Within r2SCAN+rVV10, AuSiP (P63mc) is found to have a min. optical phonon freq. (Γ point) of 50 cm-1 and a highest optical phonon frequency for q → 0 including the nonanalytic term of 571 cm-1.
tetragonal Tl2AuPd4Se2 (P4/mmm) was studied in r2SCAN, where its r2SCAN square-wire resistivity ρ (w = 8 nm, T = 300 K) equals 70.0 μΩ·cm.
Within r2SCAN, C14 Laves phase Ru2Zr is found to have an E_form of -0.40 eV per atom.
delafossite LaCuO2 (R-3m) was studied in r2SCAN, averaged at 300 K, where its average effective mass of holes equals 3.46 m_0.